{"compound": "orthorhombic GaAlN2", "space_group": "No. 31", "system": "(001)-plane biaxial strain: +0.8%", "method": "GGA-PBE", "hole mass (harmonic mean over directions) [m_e]": 0.565, "energy relative to the unstrained cell [meV/atom]": 1.796, "mean in-plane stress, positive in tension [GPa]": 3.300}
{"compound": "hexagonal MoSeTe", "space_group": "No. 187", "method": "GGA-PBEsol", "hole mass (harmonic mean over directions) [m_e]": 0.753}
{"compound": "orthorhombic LiInSeTe", "space_group": "No. 24", "system": "(001)-plane biaxial strain: +0.75%", "method": "GGA-PBE", "hole mass (harmonic mean over directions) [m_e]": 0.398, "energy relative to the unstrained cell [meV/atom]": 0.285, "mean in-plane stress, positive in tension [GPa]": 0.223}
{"compound": "wurtzite cadmium selenide", "method": "WC", "hole mass (harmonic mean over directions) [m_e]": 0.150, "measured": "hole mass 0.6 m_e"}
{"compound": "platinum diselenide", "system": "atomically thin sheet, uniaxially strained in-plane by +1%, normal to a shortest lattice vector", "method": "GFN1-xTB (tight binding)", "hole mass (harmonic mean over directions) [m_e]": 1.970, "energy relative to the unstrained cell [meV/atom]": 0.577, "uniaxial stress, positive in tension [N/m]": 0.465}
{"compound": "trigonal CaCdZnS3", "space_group": "No. 156", "method": "GGA-PBE", "hole mass (harmonic mean over directions) [m_e]": 0.678, "shear modulus (Hill average) [GPa]": 6.31, "Young's modulus (Hill average) [GPa]": 18.15, "elastic constant C11 [GPa]": 68.59, "elastic constant C12 [GPa]": 38.95}
{"compound": "monoclinic lanthanum disilicate", "space_group": "No. 11", "method": "GGA-PBEsol", "hole mass (harmonic mean over directions) [m_e]": 1.849, "shear modulus (Hill average) [GPa]": 42.01, "Young's modulus (Hill average) [GPa]": 110.4, "Poisson's ratio (Hill average)": 0.315, "longitudinal speed of sound in a polycrystal [km/s]": 5.806}
{"compound": "GaAl2As3", "space_group": "Imm2", "method": "LDA", "hole mass (harmonic mean over directions) [m_e]": 0.186}
{"compound": "ScTaO4", "space_group": "P21", "system": "+4.5% biaxial strain in the (100) plane", "method": "LDA", "hole mass (harmonic mean over directions) [m_e]": 1.022, "energy relative to the unstrained cell [meV/atom]": 51.70, "mean in-plane stress, positive in tension [GPa]": 16.15}
{"compound": "orthorhombic GaAlBAs3", "space_group": "No. 20", "method": "WC", "hole mass (harmonic mean over directions) [m_e]": 0.183}
{"compound": "GeBiSbSe4", "space_group": "R3m", "method": "r²SCAN+rVV10", "hole mass (harmonic mean over directions) [m_e]": 0.327}
{"compound": "hexagonal LaYH6O6", "space_group": "No. 174", "system": "(0001)-plane biaxial strain: +1.2%", "method": "MS2", "hole mass (harmonic mean over directions) [m_e]": 1.074, "energy relative to the unstrained cell [meV/atom]": 0.495, "mean in-plane stress, positive in tension [GPa]": 1.231}
{"compound": "monoclinic PtPdSe2S2", "space_group": "No. 14", "system": "(001)-plane biaxial strain: -0.8%", "method": "GGA-PBE", "remark": "doubtful: it relaxed to a cell whose proportions differ from the given one's by over 8%", "hole mass (harmonic mean over directions) [m_e]": 1.139, "energy relative to the unstrained cell [meV/atom]": 0.882, "mean in-plane stress, positive in tension [GPa]": -0.753}
{"compound": "Ge3SnTi2O9", "space_group": "P4/mmm", "method": "optB88-vdW", "hole mass (harmonic mean over directions) [m_e]": 1.393}
{"compound": "In2GaAlO6", "space_group": "P-6m2", "method": "optB88-vdW", "hole mass (harmonic mean over directions) [m_e]": 1.803}
{"compound": "orthorhombic MgPbF4", "space_group": "No. 31", "method": "rev-vdW-DF2", "remark": "doubtful", "hole mass (harmonic mean over directions) [m_e]": 2.916}